Calculated properties

Calculations on a neutral platinum vacancy defect (VPt) (6-fold site) in trigonal ThPtAl (#157) (54-atom host supercell) with DFT (PBEsol) yield an electronic DOS in a window of about ±0.4 eV centered on the Fermi energy of 0.594 states/eV per atom.
Calculations on trigonal Sc2ZrCo3 (#164) with DFT (PBEsol) yield an electronic DOS in a window of about ±0.4 eV centered on the Fermi energy of 0.605 states/eV per atom, a spin polarization P close to the Fermi level of 14.73 % and a maximum site-projected spin moment of 0.632 μB.
Calculations on Pb substituting for In (site 3 of 3) in NiIn6 (P4/mmm) (1 in 24) with hybrid DFT (HSE06) yield an electronic DOS in a window of about ±0.4 eV centered on the Fermi energy of 0.415 states/eV per atom.
With rMS-RPBEl, we obtain for triclinic Pt5S4Se3Te3 (#1) an electronic DOS in a window of about ±0.4 eV centered on the Fermi energy of 0.237 states/eV per atom.
Calculations on tetragonal Sc4FeCo3 (#139) with hybrid DFT (HSE06) yield an electronic DOS in a window of about ±0.4 eV centered on the Fermi energy of 0.300 states/eV per atom.
With r2SCAN+D3(BJ), we obtain for an antimony-on-sulfur substitution (SbS) (site 1 of 3) in monoclinic Ta4MoS3Se7 (#8) (1/9 substitution) an electronic DOS in a window of about ±0.4 eV centered on the Fermi energy of 0.517 states/eV per atom.
With DFT (r2SCAN), we obtain for a neutral iron-on-lanthanum antisite defect (FeLa) in rhombohedral La2FeZnO6 (#148) (40-atom host supercell) (remark: doubtful: the cells may differ in a second way, such as a distortion that only some of them made, so their differences needn't come from the stated change) an electronic DOS in a window of about ±0.4 eV centered on the Fermi energy of 0.117 states/eV per atom and a spin polarization P close to the Fermi level of 87.01 %.
With OFR2, we obtain for tetragonal Ca2Mg3La (#123) an electronic DOS in a window of about ±0.4 eV centered on the Fermi energy of 0.954 states/eV per atom.
Calculations on monoclinic MoWRe2S4Te4 (#8) with HSE12s yield an electronic DOS in a window of about ±0.4 eV centered on the Fermi energy of 0.149 states/eV per atom.
Calculations on hexagonal YAuSi (#194) with hybrid DFT (HSE06) yield an electronic DOS in a window of about ±0.4 eV centered on the Fermi energy of 0.331 states/eV per atom.
With DFT (PBEsol), we obtain for SrMg2PtGe (I4mm) an electronic DOS in a window of about ±0.4 eV centered on the Fermi energy of 0.469 states/eV per atom.
Calculations on a zirconium-on-tantalum substitution (ZrTa) in tetragonal TiTaMo2 (#123) (1/8 substitution) with DFT (r2SCAN) yield an electronic DOS in a window of about ±0.4 eV centered on the Fermi energy of 1.212 states/eV per atom.
With r2SCAN+rVV10, we obtain for Zn substituting for Ni in MgLaNi2Si2 (C2/m) (1 in 8) an electronic DOS in a window of about ±0.4 eV centered on the Fermi energy of 0.539 states/eV per atom.
With DFT (r2SCAN), we obtain for Ca3Mg2Ag (C2/m) an electronic DOS in a window of about ±0.4 eV centered on the Fermi energy of 0.738 states/eV per atom.
With HISS, we obtain for Fe substituting for Ni in Ni4AgIn (F-43m) (1 in 16) an electronic DOS in a window of about ±0.4 eV centered on the Fermi energy of 0.263 states/eV per atom, a spin polarization P close to the Fermi level of -15.05 %, a M_tot per cell of 14.36 μB and a maximum site-projected spin moment of 3.258 μB.
Calculations on a neutral Mn vacancy in MnPd6In (P4/mmm) (32-atom cell) with DFT (PBEsol) yield an electronic DOS in a window of about ±0.4 eV centered on the Fermi energy of 0.913 states/eV per atom, a spin polarization P close to the Fermi level of 2.90 %, a M_tot per cell of 12.84 μB and a maximum site-projected spin moment of 3.839 μB.
Calculations on Br substituting for Te in LaYBiTe (R3m) (1 in 7) with DFT (LDA) yield an electronic DOS in a window of about ±0.4 eV centered on the Fermi energy of 0.438 states/eV per atom.
With DFT (PBEsol), we obtain for a neutral hydrogen interstitial (H_{i}) in orthorhombic Mn2FePdNi8 (#38) (24-atom host supercell) an electronic DOS in a window of about ±0.4 eV centered on the Fermi energy of 0.858 states/eV per atom, a spin polarization P close to the Fermi level of -9.07 %, a M_tot per cell of 28.85 μB and a maximum site-projected spin moment of 3.336 μB.
With hybrid DFT (HSE06), we obtain for tetragonal RhNiCu6 (#123) an electronic DOS in a window of about ±0.4 eV centered on the Fermi energy of 0.398 states/eV per atom.
Calculations on tetragonal HfZr2Au (#123) with SCAN+rVV10 yield an electronic DOS in a window of about ±0.4 eV centered on the Fermi energy of 0.818 states/eV per atom.
Calculations on hexagonal Ba5InAl5 (#187) with HISS yield an electronic DOS in a window of about ±0.4 eV centered on the Fermi energy of 0.542 states/eV per atom.
With DFT (r2SCAN), we obtain for a neutral scandium vacancy defect (VSc) in cubic Mg2ScZn (#216) (32-atom host supercell) an electronic DOS in a window of about ±0.4 eV centered on the Fermi energy of 0.435 states/eV per atom.
Calculations on a neutral palladium-on-silver antisite defect (Pd_{Ag}) in trigonal V2PdAgS4 (#164) (32-atom host supercell) with WC yield an electronic DOS in a window of about ±0.4 eV centered on the Fermi energy of 0.500 states/eV per atom.
With DFT (PBEsol), we obtain for rhombohedral Ta8CoNi3Al12 (#166) an electronic DOS in a window of about ±0.4 eV centered on the Fermi energy of 0.626 states/eV per atom and an alloy formation enthalpy from the R-3m parent compounds Ta2NiAl3 and Ta2CoAl3 of 0.925 meV/atom.
With DFT (LDA), we obtain for a neutral tellurium vacancy defect (VTe) in trigonal Hf3S4Te2 (#164) (36-atom host supercell) an electronic DOS in a window of about ±0.4 eV centered on the Fermi energy of 0.317 states/eV per atom.
Calculations on a neutral rhodium-on-indium antisite defect (RhIn) in orthorhombic RhPt5In2 (#55) (32-atom host supercell) with MS-PBEl yield an electronic DOS in a window of about ±0.4 eV centered on the Fermi energy of 0.839 states/eV per atom.
Calculations on tetragonal CoPtAl2 (#123) with DFT (PBEsol) yield an electronic DOS in a window of about ±0.4 eV centered on the Fermi energy of 0.405 states/eV per atom, a Voigt–Reuss–Hill shear modulus of 100.6 GPa, a VRH-averaged elastic modulus E of 258.2 GPa, a Poisson's ratio (Hill) of 0.283, a longitudinal wave speed cL in a polycrystal of 5.785 km/s and an isotropic aggregate VS of 3.182 km/s.
Calculations on Hf3ZrCN2 (R3m) with DFT (r2SCAN) yield an electronic DOS in a window of about ±0.4 eV centered on the Fermi energy of 0.456 states/eV per atom.
Calculations on a neutral tantalum-on-ruthenium antisite defect (TaRu) (next to 2 Ta and 6 Ti) in orthorhombic Ti5TaRu6 (#71) (24-atom host supercell) with HISS (remark: doubtful: the average over energy may be far from the value at the Fermi level itself, and can even change the other way) yield an electronic DOS in a window of about ±0.4 eV centered on the Fermi energy of 0.240 states/eV per atom.
With BEEF-vdW, we obtain for Au substituting for Pt (6-fold site) in UPt5 (F-43m) (5% Au) an electronic DOS in a window of about ±0.4 eV centered on the Fermi energy of 1.331 states/eV per atom, a spin polarization P close to the Fermi level of 64.08 %, a M_tot per cell of 3.642 μB and a maximum site-projected spin moment of 1.327 μB.
Calculations on a cadmium-on-aluminum substitution (CdAl) (site 2 of 2) in monoclinic TiNb2Ru6Al3 (#12) (1/6 substitution) with EV93 yield an electronic DOS in a window of about ±0.4 eV centered on the Fermi energy of 0.604 states/eV per atom.
Calculations on orthorhombic PdPt5AlIn (#71) with r2SCAN+D3(BJ) yield an electronic DOS in a window of about ±0.4 eV centered on the Fermi energy of 0.639 states/eV per atom and an alloy formation enthalpy from the Fm-3m parent compounds Pd6AlIn and Pt6AlIn of -4.692 meV/atom.